crystal, symmetry, case, theory, remark, result
AuNaSe₂, "P2₁/c, #14", "neutral interstitial helium atom, 32-atom cell", HSE, -, calculated largest spacing between adjacent energy levels near the Fermi level 1.612 eV; calculated energy gap between occupied and unoccupied states 1.612 eV
ordered In₀.₁₂₅Ga₀.₈₇₅P, "Amm2, #38", "substitutional selenium impurity at the phosphorus site (site 3 of 4), 1 in 16", GGA-PBEsol, -, substitution energy E_sub 0.65 eV
Sn₆Rh₄Ba, "I4̄2m, #121", "(001) slab, 14.4 Å film", DFT-LDA, -, density of states within about 0.2 eV of the Fermi energy 0.490 states/eV per atom
ZnCoRuTa, "F4̄3m, #216", "neutral tantalum-on-cobalt antisite, 32-atom cell", GGA-PBEsol, -, density of states within about 0.4 eV of the Fermi energy 0.450 states/eV per atom
B₄CO₄, "I4̄, #82", "(110) slab, 8.1 Å film", HSE, -, calculated minimum direct band gap 6.343 eV
YbNi4Cd, F-43m, -, GGA-PBEsol, -, maximum site-projected spin moment 0.206 Bohr magnetons
strontium disulfide, "C2/c, #15", "neutral sulfur vacancy, 24-atom cell", r²SCAN, -, mean outward NN displacement Δr around the defect -0.367 Å; maximum host-atom displacement 0.375 Å
NbSrNO₂, "P4mm, #99", "substitutional arsenic impurity at the nitrogen site, 1 in 8", r²SCAN, -, substitution energy E_sub 2.37 eV
Zn₃Pt₅, "Cmmm, #65", "neutral zinc-on-platinum antisite (site 1 of 3), 32-atom cell, Pt-rich", HSE, doubtful: it includes the strain energy of another functional's geometry, defect formation enthalpy ΔHf 0.49 eV
AgPd₁₄Mn, "P4/mmm, #123", "neutral interstitial oxygen atom, 32-atom cell", HSE, -, net magnetic moment of the simulation cell (spin only) 15.72 Bohr magnetons; maximum site-projected spin moment 4.408 Bohr magnetons
La₃NTe₃, "C2/m, #12", "substitutional phosphorus impurity at the tellurium site (next to 5 La and 1 Te), 16.7% P", revM11, -, calculated largest spacing between adjacent energy levels near the Fermi level 5.341 eV; calculated energy gap between occupied and unoccupied states 5.341 eV; net magnetic moment of the simulation cell (spin only) 1 Bohr magnetons; maximum site-projected spin moment 0.239 Bohr magnetons
HgInAu₄Ag₂Mg₄, "P2/m, #10", -, GGA-PBEsol, -, bulk modulus B 92 GPa
LaV2Si2C, P4/mmm, "neutral Si interstitial, 24-atom cell", MS1, -, density of states within about 0.4 eV of the Fermi energy 0.547 states/eV per atom
Pb₇S₂Se₅, "C2/m, #12", "neutral selenium vacancy (site 1 of 3), 42-atom cell", DSH+SOC, -, calculated largest spacing between adjacent energy levels near the Fermi level 0.205 eV; calculated energy gap between occupied and unoccupied states 0.205 eV
Cs2OsO2F4, C2/m, "(010) surface, 12.6 Å film", HSE, -, calculated minimum direct band gap 2.783 eV
CuNiMg₄, "P4/mcc, #124", "substitutional lithium impurity at the magnesium site, 12.5% Li", r²SCAN, -, density of states within about 0.4 eV of the Fermi energy 0.378 states/eV per atom